Simulation summary

initially clean W(100) after adsorption of 10.0 F atoms per nm², periodic surface cell, 0.80 nm² in area by r2SCAN+rVV10 (remark: from a provisional projection; r2SCAN+rVV10's magnetism here may be an artefact) => mean F-W ICOHP for added F bonded to 1 W -6.57 eV, ICOBI bond index of the F–W bonds, averaged over added F with W coordination number 1 0.75